Q: What does r²SCAN with HSE06 band edges give for an Al-on-Ca antisite in Ca₃Al₂O₆ (I4/mmm, #139) (Wyckoff 2a (0, 0, 0), at the chemical potential limit that most favors the defect)?
A: The formation energy with Fermi level in mid gap is 0.60 eV.

Q: What does r²SCAN give for tetragonal LaPt₂Ge₂(001) surface (La-terminated, with Pt beneath and, on the other side, Ge-terminated, with 2 Pt beneath)?
A: The mean surface energy is 1.41 J/m² and the mean tensile surface stress averaged over directions is 0.5 N/m.